First-principles data

Calculations on cubic BaZrO3 (Pm-3m) with HSE06 yield a calculated E_gap of 4.7 eV. In experiments on it, the band gap is 5.3 eV (cubic perovskite).
Calculations on Mg3HfCo8 (P3m1) with HSE06 yield a calculated E_gap of 0.0 eV.
With rev-vdW-DF2, we obtain for InSH (Pm) (ε_[001] = -1%, uniaxial) a calculated E_gap of 1.7 eV.
Calculations on Hf2FeIr3 (Cmmm) (+1.5% axial strain along [001] at fixed cross-section) with HSE06 yield a calculated E_gap of 0.0 eV.
Calculations on Co2Mn3 (C2/m) with PBEsol+DMFT (remark: not the ground state) yield a calculated E_gap of 0.0 eV.
Calculations on Y2TaN3O (Immm) with HSE06 yield a calculated E_gap of 1.2 eV.
Calculations on TiNi4Zn2Ge (P4/mmm) (P4/mmm site ordering, fraction of unlike pairs = 100%) with r2SCAN yield a calculated E_gap of 0.0 eV.
With DD-RSH-CAM, we obtain for Rb2LiNF6 (Fm-3m) a calculated E_gap of 6.4 eV.